formula & case & functional & remark & ΔE$_{rem}$ (minimum over sites found, any ligands supplied by the surface) [eV] \\
\hline
rearranged fluorinated m-ZrO$_{2}$($\bar{1}$11) with surface F, after HF adsorption to a coverage of 6.0 nm⁻² & removal of one surface atom as H2O(g), 1.33 nm² cell & r2SCAN+rVV10 & not checked against measurements; a rebuilt layer, which a real surface needn't reach; an upper bound & 1.63 \\
initially clean Si(100)-p(2×2) with buckled dimers after adsorption of 6.8 Cl atoms per nm² & removal of one surface atom as SiCl(g), 1.18 nm² cell & HSE06//r2SCAN+rVV10 & not checked against measurements; an upper bound & 5.99 \\
initially bare diamond(100), with symmetric dimers (2×1), after adsorbing 15.8 H per nm² & removal of one surface atom as CH(g), 1.01 nm² cell & r2SCAN+rVV10 & not checked against measurements; an upper bound; r2SCAN+rVV10's magnetism here may be an artefact & 10.75 \\
aluminum (100) surface, bare before adsorption, with 3.1 × 10¹⁴ Cl atoms/cm² adsorbed & removal of one surface atom as AlCl(g), 1.27 nm² cell & r2SCAN+rVV10 & not checked against measurements; a rebuilt layer, which a real surface needn't reach; an upper bound & 2.30 \\
ruthenium (0001) surface, bare before adsorption, with 4.0 × 10¹⁴ O atoms/cm² adsorbed & removal of one surface atom as RuO3(g), 0.76 nm² cell & r2SCAN+rVV10 & not checked against measurements; an upper bound & 10.76 \\
Si0.5Ge0.5(100), with OH on each dimer's Si and H on its Ge, on alternate sides of the row, after replacing 1.6 OH per nm² by F & removal of one surface atom as SiF(g), 1.23 nm² cell & r2SCAN+rVV10 & not checked against measurements; an upper bound; one random arrangement of the alloy & 5.73 \\
copper (111) surface, bare before adsorption, with 4.6 × 10¹⁴ Cl atoms/cm² adsorbed & removal of one surface atom as Cu(g), 0.66 nm² cell & rev-vdW-DF2//r2SCAN+rVV10 & not checked against measurements; an upper bound & 3.97 \\
rearranged OH-terminated amorphous InGaZnO$_{4}$ with 5.2 OH/nm² replaced by F & removal of one surface atom as InF3(g), 1.16 nm² cell & rev-vdW-DF2//r2SCAN+rVV10 & not checked against measurements; an upper bound; one patch of a glass that a learned potential made & 4.49 \\